First-principles data

F at the Σ5 (001) twist grain boundary in fcc Ir, substituting for Ir 0.4 Å from the boundary plane, one solute atom per 0.74 nm² | r²SCAN (remark: this method missed its lab check) | energy change on moving the solute from a substitutional site in bulk Ir to the segregation site: -1.64 eV
P at the coherent interface of Ir(111) with Ru(0001), one solute atom per 0.77 nm², matched at 1:1 surface cells, rotated by 0°, Ru strained by 0.5% and 0.5% | r²SCAN (remark: not checked against measurements; an idealized interface, with no sites tried inside the Ru) | E$_{seg}$ at the most favorable segregation site, relative to a substitutional site in bulk Ir (negative if bound): -0.06 eV